Simulation summary

Task: estimate the r2SCAN+rVV10 result for a slab of Pca2_1 Hf0.5Zr0.5O2(001) in contact on both sides with the Si face of short-circuited CoSi2(001) electrodes (8 cation planes thick, ordered alloy, fluorite-type CoSi2 strained to fit the film, abrupt single-domain model, polarization counted from cubic fluorite, with 1/2 O removed and 1/2 F added for each outermost cation at its top interface, polarized toward the top interface) (remark: not checked against measurements; the electrode is strained by up to 5.1%).
Answer: zero-field surface-normal polarization of the local structure at mid-thickness (cubic fluorite taken as P = 0) 57.5 μC cm⁻², displacement field D in the middle of the film 58.2 μC cm⁻² and out-of-plane strain at the film center relative to bulk with the same in-plane lattice parameters -0.2 %